Formula & System & Functional & Remark & Result \\
\hline
amorphous Ga-Zn oxide (Ga:Zn = 1:1) & Zn atom (bonded to 4 O at 1.94 to 2.06 Å), defect-free, quenched sample 5 & r2SCAN with semicore states & such values missed their lab check; a learned potential made the glass; the sign means little, as η is near 1 & zinc-67 quadrupolar coupling C_Q -20.0 MHz \\
a-InGaZnO (In:Ga:Zn = 1:1:2) & Zn atom (bonded to 4 O; 2.46 Å from the defect) at interstitial H (charge -1; as a hydroxyl; nearest metals Zn at 2.4 Å, Zn at 2.5 Å, Zn at 2.6 Å, Zn at 2.7 Å and In at 2.8 Å) & LAK on r2SCAN geometries & such values missed their lab check; a learned potential made the glass; it may ionize in a larger cell; metals trap two of the electrons, and in HSE06 such forms are almost never as stable as charge +1 & zinc-67 quadrupolar coupling C_Q -25.6 MHz \\
amorphous In-Ga-Zn oxide (In:Ga:Zn = 2:1:2) & Zn atom (bonded to 3 O; to 4 O without the defect; 2.65 Å from the defect) at an O vacancy holding two H (charge 0; as two H on metals; the missing O was bonded to 2 In and 1 Zn; nearest metals Zn at 2.0 Å, In at 2.1 Å, Zn at 2.9 Å, In at 3.1 Å and Zn at 3.4 Å) & r2SCAN & such values missed their lab check; a learned potential made the glass; includes a lasting rearrangement of the glass & zinc-67 quadrupolar coupling C_Q 46.3 MHz; electric field gradient asymmetry parameter 0.77 \\
a-InGaZnO (In:Ga:Zn = 4:1:1) & Zn atom (bonded to 4 O; 3.98 Å from the defect) at an O vacancy (charge +2; the missing O was bonded to 2 In and 1 Ga; nearest metals Ga at 2.2 Å, In at 2.3 Å, In at 2.4 Å, Zn at 3.0 Å and In at 3.0 Å) & r2SCAN & such values missed their lab check; a learned potential made the glass; includes a lasting rearrangement of the glass & zinc-67 quadrupolar coupling C_Q 15.2 MHz; electric field gradient asymmetry parameter 0.88 \\
a-InGaZnO (In:Ga:Zn = 3:1:1) & Zn atom (neighbours O at 1.90, 1.91 and 1.94 Å; nearest metal In at 2.97 Å; 3.68 Å from the defect) at interstitial H (charge +1; as a hydroxyl; nearest metals Ga at 2.4 Å, In at 2.6 Å, In at 2.7 Å, Zn at 2.8 Å and In at 3.0 Å) & r2SCAN & such values missed their lab check; a learned potential made the glass & zinc-67 quadrupolar coupling C_Q 48.1 MHz; electric field gradient asymmetry parameter 0.16 \\
amorphous In-Ga-Zn oxide (In:Ga:Zn = 1:1:4) & Zn atom (bonded to 4 O; 3.02 Å from the defect) at an O vacancy (charge 0; the missing O was bonded to 4 Zn; nearest metals Zn at 1.6 Å, Zn at 1.9 Å, Zn at 1.9 Å, Zn at 3.0 Å and In at 3.6 Å) & HSE06 on r2SCAN geometries & such values missed their lab check; a learned potential made the glass & zinc-67 quadrupolar coupling C_Q 31.0 MHz \\
amorphous Ga-Zn oxide (Ga:Zn = 1:2) & Zn atom (bonded to 4 O; 3.18 Å from the defect) at an O vacancy holding one H (charge -1; as H on metal; the missing O was bonded to 1 Ga and 2 Zn; nearest metals Zn at 1.3 Å, Zn at 2.0 Å, Ga at 2.7 Å, Ga at 3.2 Å and Ga at 3.4 Å) & LAK on r2SCAN geometries & such values missed their lab check; a learned potential made the glass; metals trap two of the electrons, and in HSE06 such forms are almost never as stable as charge +1; the sign means little, as η is near 1 & zinc-67 quadrupolar coupling C_Q -13.0 MHz \\
In-Zn-O in the amorphous phase (In:Zn at. ratio 1:3) & Zn atom (bonded to 4 O and 1 H; to 4 O without the defect; 1.78 Å from the defect) at an O vacancy holding one H (charge +1; as H on metal; the missing O was bonded to 1 In and 3 Zn; nearest metals Zn at 1.8 Å, Zn at 2.0 Å, In at 2.4 Å, Zn at 2.5 Å and Zn at 3.0 Å) & HSE06 on r2SCAN geometries & such values missed their lab check; a learned potential made the glass & zinc-67 quadrupolar coupling C_Q -10.8 MHz \\
In-Zn-O in the amorphous phase (In:Zn at. ratio 5:1) & Zn atom (bonded to 5 O; 3.25 Å from the defect) at an O vacancy (charge +2; the missing O was bonded to 4 In; nearest metals In at 1.8 Å, In at 2.4 Å, In at 2.9 Å, In at 3.0 Å and Zn at 3.2 Å) & HSE06 on r2SCAN geometries & such values missed their lab check; a learned potential made the glass & zinc-67 quadrupolar coupling C_Q 18.7 MHz \\
amorphous In-Zn oxide (In:Zn = 1:5) & Zn atom (bonded to 4 O at 1.94 to 2.05 Å) (the higher in coupling of 2 such), defect-free, quenched sample 3 & LAK on r2SCAN geometries & such values missed their lab check; a learned potential made the glass & zinc-67 quadrupolar coupling C_Q 16.9 MHz \\
In-Zn-O in the amorphous phase (In:Zn at. ratio 1:2) & Zn atom (bonded to 4 O and 1 H; to 4 O without the defect; 2.00 Å from the defect) at interstitial H (charge -1; as H on metal; nearest metals In at 1.9 Å, Zn at 2.0 Å, In at 2.2 Å, In at 3.2 Å and In at 3.2 Å) & LAK on r2SCAN geometries & such values missed their lab check; a learned potential made the glass; usually not the lowest form at this charge & zinc-67 quadrupolar coupling C_Q -19.5 MHz \\
Ga-Zn-O in the amorphous phase (Ga:Zn at. ratio 1:5) & Zn atom (bonded to 4 O; 2.81 Å from the defect) at an O vacancy (charge +2; the missing O was bonded to 1 Ga and 2 Zn; nearest metals Zn at 2.0 Å, Zn at 2.7 Å, Ga at 2.7 Å, Zn at 2.8 Å and Zn at 3.0 Å) & LAK on r2SCAN geometries & such values missed their lab check; a learned potential made the glass; includes a lasting rearrangement of the glass & zinc-67 quadrupolar coupling C_Q -23.0 MHz \\
a-InGaZnO (In:Ga:Zn = 1:3:6) & Zn atom (bonded to 5 O at 1.99 to 2.40 Å), quenched sample no. 8, free of defects & r2SCAN with semicore states & such values missed their lab check; a learned potential made the glass & zinc-67 quadrupolar coupling C_Q 9.7 MHz \\
a-InGaZnO (In:Ga:Zn = 2:1:3) & Zn atom (bonded to 5 O at 1.95 to 2.43 Å), quenched sample no. 7, free of defects & r2SCAN with semicore states & such values missed their lab check; a learned potential made the glass & zinc-67 quadrupolar coupling C_Q -30.9 MHz \\
a-InGaZnO (In:Ga:Zn = 3:2:1) & Zn atom (bonded to 5 O; 3.16 Å from the defect) at interstitial H (charge +1; as a hydroxyl; nearest metals Ga at 2.5 Å, In at 2.6 Å, In at 2.7 Å, In at 2.8 Å and In at 2.8 Å) & LAK on r2SCAN geometries & such values missed their lab check; a learned potential made the glass; the sign means little, as η is near 1 & zinc-67 quadrupolar coupling C_Q -14.5 MHz \\
In-Zn-O in the amorphous phase (In:Zn at. ratio 2:1) & Zn atom (bonded to 4 O; 3.97 Å from the defect) at an O vacancy holding one H (charge -1; as H on metal; the missing O was bonded to 3 In; nearest metals In at 1.7 Å, In at 2.3 Å, In at 2.5 Å, In at 3.0 Å and In at 3.0 Å) & r2SCAN & such values missed their lab check; a learned potential made the glass; the structure isn't a minimum in HSE06; it may ionize in a larger cell; metals trap two of the electrons, and in HSE06 such forms are almost never as stable as charge +1 & zinc-67 quadrupolar coupling C_Q -19.5 MHz; electric field gradient asymmetry parameter 0.87 \\
a-InGaZnO (In:Ga:Zn = 1:2:1) & Zn atom (bonded to 5 O; to 6 O without the defect; 2.65 Å from the defect) at an O vacancy (charge +2; the missing O was bonded to 2 Ga and 1 Zn; nearest metals Ga at 2.5 Å, Zn at 2.7 Å, Ga at 2.7 Å, Ga at 2.9 Å and Ga at 3.1 Å) & HSE06 on r2SCAN geometries & such values missed their lab check; a learned potential made the glass & zinc-67 quadrupolar coupling C_Q -20.0 MHz \\
Ga-Zn-O in the amorphous phase (Ga:Zn at. ratio 5:1) & Zn atom (bonded to 5 O at 1.97 to 2.23 Å), quenched sample no. 3, free of defects & LAK on r2SCAN geometries & such values missed their lab check; a learned potential made the glass & zinc-67 quadrupolar coupling C_Q -11.4 MHz \\
In-Zn-O in the amorphous phase (In:Zn at. ratio 1:1) & Zn atom (bonded to 4 O; 3.33 Å from the defect) at an O vacancy with one H 2.0 Å away (charge -1; as H on metal; the missing O was bonded to 3 In and 1 Zn; the metals nearest to the vacant site are Zn at 1.5 Å, In at 2.0 Å, In at 2.3 Å, In at 2.8 Å and In at 3.0 Å) & HSE06 on r2SCAN geometries & such values missed their lab check; a learned potential made the glass; it may ionize in a larger cell; metals trap two of the electrons, and in HSE06 such forms are almost never as stable as charge +1 & zinc-67 quadrupolar coupling C_Q -17.6 MHz \\
low-density a-InGaZnO$_{4}$ (ρ = 5.53 g/cm³) & Zn atom (bonded to 5 O; 2.53 Å from the defect) at interstitial H (charge +1; as a hydroxyl; nearest metals Ga at 2.3 Å, Zn at 2.4 Å, Zn at 2.5 Å, Zn at 2.5 Å and Ga at 2.9 Å) & r2SCAN & such values missed their lab check; a learned potential made the glass & zinc-67 quadrupolar coupling C_Q -21.0 MHz; electric field gradient asymmetry parameter 0.71 \\
a-InGaZnO (In:Ga:Zn = 5:1:6) & Zn atom (bonded to 4 O; 3.70 Å from the defect) at an O vacancy (charge +2; the missing O was bonded to 2 In and 1 Ga; nearest metals Ga at 1.8 Å, In at 2.4 Å, In at 2.6 Å, Zn at 3.2 Å and In at 3.5 Å) & r2SCAN & such values missed their lab check; a learned potential made the glass & zinc-67 quadrupolar coupling C_Q 19.7 MHz; electric field gradient asymmetry parameter 0.80 \\
a-InGaZnO (In:Ga:Zn = 5:1:3) & Zn atom (neighbours O at 1.99, 2.03, 2.04 and 2.21 Å; H at 1.66 Å; nearest metal In at 2.99 Å; 1.66 Å from the defect) at an O vacancy holding one H (charge -1; as H on metal; the missing O was bonded to 3 In and 1 Zn; nearest metals In at 1.6 Å, In at 2.0 Å, Zn at 2.1 Å, In at 2.7 Å and In at 3.4 Å) & LAK on r2SCAN geometries & such values missed their lab check; a learned potential made the glass; it may ionize in a larger cell; metals trap two of the electrons, and in HSE06 such forms are almost never as stable as charge +1 & zinc-67 quadrupolar coupling C_Q 13.2 MHz; electric field gradient asymmetry parameter 0.45 \\
Ga-Zn-O in the amorphous phase (Ga:Zn at. ratio 2:1) & Zn atom (bonded to 4 O; 3.96 Å from the defect) at an O vacancy holding one H (charge -1; as H on metal; the missing O was bonded to 2 Ga and 1 Zn; nearest metals Ga at 1.4 Å, Zn at 1.8 Å, Ga at 2.2 Å, Ga at 3.1 Å and Ga at 3.2 Å) & HSE06 on r2SCAN geometries & such values missed their lab check; a learned potential made the glass; metals trap two of the electrons & zinc-67 quadrupolar coupling C_Q 14.6 MHz \\